Simulation summary

At the r2SCAN level, Y2AgZn5 (Cmcm) shows a mean Y Bader volume of 16.7 Å^3, a mean Ag Bader volume of 27.7 Å^3 and a mean Zn Bader volume of 18.1 Å^3. At the r2SCAN+rVV10 level, C6H6Cl2N4O2 (P-1) shows a mean C Bader volume of 6.4 Å^3, a mean H Bader volume of 5.5 Å^3, a mean O Bader volume of 16.3 Å^3, a mean N Bader volume of 14.7 Å^3 and a mean Cl Bader volume of 29.1 Å^3. According to r2SCAN+rVV10, C13H14CoN2O8S2 (P-1) has a mean N Bader volume of 13.1 Å^3, a mean H Bader volume of 4.9 Å^3, a mean Co Bader volume of 9.3 Å^3, a mean C Bader volume of 10.1 Å^3, a mean O Bader volume of 17.3 Å^3 and a mean S Bader volume of 5.0 Å^3. At the r2SCAN level, Hf6CrRu5 (Immm) shows a mean Hf Bader volume of 13.3 Å^3, a mean Cr Bader volume of 15.7 Å^3 and a mean Ru Bader volume of 21.5 Å^3. At the r2SCAN+rVV10 level, TlBaSBr (R3m) shows a mean Tl Bader volume of 35.8 Å^3, a mean Ba Bader volume of 27.3 Å^3, a mean S Bader volume of 34.3 Å^3 and a mean Br Bader volume of 42.0 Å^3. At the r2SCAN+rVV10 level, KReOBr4 (C2/m) shows a mean K Bader volume of 19.9 Å^3, a mean Re Bader volume of 12.9 Å^3, a mean O Bader volume of 12.8 Å^3 and a mean Br Bader volume of 33.5 Å^3. According to r2SCAN, Ti3AgN (Cmcm) has a mean Ti Bader volume of 11.5 Å^3, a mean Ag Bader volume of 24.9 Å^3 and a mean N Bader volume of 11.8 Å^3. At the r2SCAN level, Nb2V3B6 (Cmmm) shows a mean Nb Bader volume of 12.4 Å^3, a mean V Bader volume of 9.1 Å^3 and a mean B Bader volume of 8.9 Å^3. According to r2SCAN, Pd3Cu2Au2 (C2/m) has a mean Pd Bader volume of 15.3 Å^3, a mean Cu Bader volume of 11.1 Å^3 and a mean Au Bader volume of 17.5 Å^3. At the r2SCAN level, BaBeUS4 (P2_1/m) shows a mean Ba Bader volume of 26.5 Å^3, a mean Be Bader volume of 1.9 Å^3, a mean U Bader volume of 19.4 Å^3 and a mean S Bader volume of 28.2 Å^3. According to r2SCAN, Ca2FeIr4Si3 (P-4m2) has a mean Ca Bader volume of 12.4 Å^3, a mean Fe Bader volume of 11.8 Å^3, a mean Ir Bader volume of 24.4 Å^3 and a mean Si Bader volume of 11.2 Å^3. According to r2SCAN, La3S4 (I-43d) has a mean La Bader volume of 20.9 Å^3 and a mean S Bader volume of 26.3 Å^3. According to r2SCAN+rVV10, C19H24Cl2N2O9 (P1) has a mean C Bader volume of 9.3 Å^3, a mean H Bader volume of 5.7 Å^3, a mean O Bader volume of 16.8 Å^3, a mean N Bader volume of 11.2 Å^3 and a mean Cl Bader volume of 5.5 Å^3. At the r2SCAN+U level, NiTcO5 (C2/c) shows a mean Ni Bader volume of 8.6 Å^3, a mean Tc Bader volume of 11.0 Å^3 and a mean O Bader volume of 16.2 Å^3. At the r2SCAN+rVV10 level, C13H15ClN4O3 (P1) shows a mean C Bader volume of 7.2 Å^3, a mean H Bader volume of 6.6 Å^3, a mean O Bader volume of 15.0 Å^3, a mean N Bader volume of 14.5 Å^3 and a mean Cl Bader volume of 28.9 Å^3. At the r2SCAN level, Ca2MgZn3 (P6_3/mmc) shows a mean Ca Bader volume of 15.5 Å^3, a mean Mg Bader volume of 10.6 Å^3 and a mean Zn Bader volume of 29.2 Å^3. At the r2SCAN level, Nb2N (Pnnm) shows a mean Nb Bader volume of 15.2 Å^3 and a mean N Bader volume of 9.9 Å^3. At the r2SCAN level, Nb10Sn7 (P-31m) shows a mean Nb Bader volume of 17.3 Å^3 and a mean Sn Bader volume of 23.0 Å^3. According to r2SCAN, Ca2Rh3ZnGa4 (P-4m2) has a mean Ca Bader volume of 13.6 Å^3, a mean Rh Bader volume of 23.5 Å^3, a mean Zn Bader volume of 16.3 Å^3 and a mean Ga Bader volume of 16.8 Å^3. According to r2SCAN+rVV10, K2NaTlAs2 (Ibam) has a mean K Bader volume of 24.2 Å^3, a mean Na Bader volume of 10.0 Å^3, a mean Tl Bader volume of 26.6 Å^3 and a mean As Bader volume of 45.7 Å^3. According to r2SCAN, MgCu2Zn3 (P6_3/mmc) has a mean Mg Bader volume of 5.6 Å^3, a mean Cu Bader volume of 16.1 Å^3 and a mean Zn Bader volume of 15.3 Å^3. According to r2SCAN, Cs3AmF7 (Cm) has a mean Cs Bader volume of 36.5 Å^3, a mean Am Bader volume of 15.4 Å^3 and a mean F Bader volume of 17.2 Å^3. According to r2SCAN+rVV10, cerium tritelluride (Cmcm) has a mean Ce Bader volume of 21.2 Å^3 and a mean Te Bader volume of 34.7 Å^3. According to r2SCAN, Y4AuSeS2 (P2/m) has a mean Y Bader volume of 15.6 Å^3, a mean Au Bader volume of 35.0 Å^3, a mean Se Bader volume of 31.3 Å^3 and a mean S Bader volume of 28.0 Å^3. According to r2SCAN, BaAg (Pnma) has a mean Ba Bader volume of 34.0 Å^3 and a mean Ag Bader volume of 38.2 Å^3. At the r2SCAN+U+rVV10 level, RbCaMnI5 (C2/c) shows a mean Rb Bader volume of 31.3 Å^3, a mean Ca Bader volume of 14.7 Å^3, a mean Mn Bader volume of 16.6 Å^3 and a mean I Bader volume of 55.9 Å^3. According to r2SCAN, NiCu3 (Cmmm) has a mean Ni Bader volume of 11.4 Å^3 and a mean Cu Bader volume of 11.0 Å^3. At the r2SCAN level, MgMnIr2 (P4/mmm) shows a mean Mg Bader volume of 4.6 Å^3, a mean Mn Bader volume of 9.7 Å^3 and a mean Ir Bader volume of 21.1 Å^3. According to r2SCAN+rVV10, K4NaCuAs2 (P6_3/mmc) has a mean K Bader volume of 25.0 Å^3, a mean Na Bader volume of 13.4 Å^3, a mean Cu Bader volume of 30.4 Å^3 and a mean As Bader volume of 52.8 Å^3. At the r2SCAN level, La2Ir3Pd2B4 (Fmmm) shows a mean La Bader volume of 19.8 Å^3, a mean Ir Bader volume of 18.9 Å^3, a mean Pd Bader volume of 15.9 Å^3 and a mean B Bader volume of 8.4 Å^3. At the r2SCAN level, Nb2Mn3Co (R-3m) shows a mean Nb Bader volume of 15.5 Å^3, a mean Mn Bader volume of 12.9 Å^3 and a mean Co Bader volume of 14.1 Å^3. At the r2SCAN level, Ca2Cu4Ga5 (Immm) shows a mean Ca Bader volume of 13.7 Å^3, a mean Cu Bader volume of 16.5 Å^3 and a mean Ga Bader volume of 19.6 Å^3.